First-principles data

wurtzite AlN (P6$_{3}$mc), Au$_{\mathrm{Al}}$, charge +2, spin 1, about C3v symmetry, nucleus: Al with 4 N at 1.86 to 1.89 Å, 1.89 Å from the atom with the most spin, mean of 6 alike by HSE06 (remark: the isotropic part lacks core polarization) → isotropic hyperfine parameter a for ²⁷Al -5.97 MHz, axial part b of the aluminum-27 hyperfine interaction (A∥ = A$_{iso}$ + 2b) 0.82 MHz
P21/c ZrO$_{2}$ with 12.5% of the cations replaced by La, charge-balanced by O vacancies at 3.12% site concentration, -2% biaxial strain relative to the polar phase's (001) plane, lowest-energy orientation for this phase, one Zr$_{28}$La$_{4}$O$_{62}$ SQS cell by r2SCAN+rVV10 → average bond length of La 2.383 Å, average bond length of Zr 2.117 Å
amorphous gallium-zinc oxide (1:1 Ga:Zn), O atom (of a hydroxyl; neighbours Ga at 1.88 Å (which has 5 O), Zn at 2.02 Å (4 O); H at 0.994 Å; 0.99 Å from the defect) at interstitial H (charge +1; as a hydroxyl; nearest metals Zn at 2.2 Å, Ga at 2.3 Å, Zn at 2.4 Å, Zn at 2.6 Å and Ga at 2.6 Å), broadened by 1 eV, energy scale aligned to the experimental peak of ZnO by r2SCAN with half a core hole (remark: not checked against measurements; a learned potential made the glass) → cross-section at the top of the only O K-edge NEXAFS peak 1.48 Mb
amorphous In-Ga-Zn oxide (In:Ga:Zn = 4:1:1), O atom (bonded to 1 In, 1 Ga and 2 Zn; 3.69 Å from the defect) at interstitial H (charge -1; as H on metal; nearest metals Zn at 1.8 Å, In at 1.8 Å, Zn at 3.2 Å, Ga at 3.4 Å and Ga at 3.7 Å) by r²SCAN (remark: not checked against measurements; a learned potential made the glass; usually not the lowest form at this charge; includes a lasting rearrangement of the glass; without the cell's charged background, about 0.2 eV higher per unit of positive charge; with the core hole its sign may differ) → initial-state O 1s core-level shift (CLS) from the mean O binding energy in the defect-free film 0.29 eV, initial-state oxygen 1s core-electron binding energy minus that of the same atom without the defect 0.02 eV
an O vacancy with added S near the interface of amorphous Al2O3 on amorphous In3GaZn2O8, 0.4 Å into the amorphous In3GaZn2O8 from interface 1 by HSE06 (remark: one site in one model; the passivant doesn't stay bonded at the defect; its depth differs with its charge) → integrated spin density in charge state +5 1 μB, d$_{min}$ of the S atom (bond to O, q = +5) 1.504 Å, IAO charge on the sulfur atom (q = +5) 1.24 e, Hirshfeld spin population of the most spin-polarized atom, S, charge state +5 0.53 μB
reaction Ru(C6H6)(chd)* → Ru(cyclo[CH2CHCHCHCHCH])(C6H6)* + H* on Al-terminated RuAl(100) precovered with 14.9 Al per nm², 1.61 nm² cell, chd: 1,3-cyclohexadiene by harmonic transition-state theory on optB88-vdW//rev-vdW-DF2 (remark: the same calculation in rev-vdW-DF2 missed its lab check on clean surfaces' barriers; the barrier may be too high, as the path starts above the reactants' lowest state; the layer is metastable; the barrier may be too low, as DFT didn't follow the whole path; may be too fast, as any rise to the separated fragments isn't counted) → base-10 logarithm of the forward reaction rate constant in s⁻¹ at 200 °C 3.3, base-10 logarithm of the forward reaction rate constant in s⁻¹ at 300 °C 4.7, base-10 logarithm of the forward reaction rate constant in s⁻¹ at 400 °C 5.7, log₁₀ of the surface reaction probability per collision from the gas phase at 300 °C -4.3
alpha-quartz SiO2 (P3221), C on Si's site next to interstitial Na, charge 0, spin 1/2, about C1 symmetry, nucleus: Na with 6 O at 2.10 to 2.77 Å, part of the defect, 2.91 Å from the atom with the most spin by PBEsol on HSE06 geometries (remark: the isotropic part lacks core polarization) → isotropic hyperfine constant A$_{iso}$ of ²³Na 13.9 MHz, axial component (A∥ − A$_{iso}$)/2 of the sodium-23 hyperfine tensor 0.86 MHz
amorphous In-Zn oxide (In:Zn = 1:5), O atom (bonded to 1 In and 3 Zn; 3.13 Å from the defect) at an O vacancy (charge 0; the missing O was bonded to 4 Zn; nearest metals Zn at 1.7 Å, Zn at 1.7 Å, Zn at 1.8 Å, Zn at 2.4 Å and Zn at 3.2 Å) by r²SCAN (remark: not checked against measurements; a learned potential made the glass; with the core hole its sign may differ) → initial-state O 1s core-level shift (CLS) from the mean O binding energy in the defect-free film 0.06 eV, initial-state oxygen 1s core-electron binding energy minus that of the same atom without the defect 0.14 eV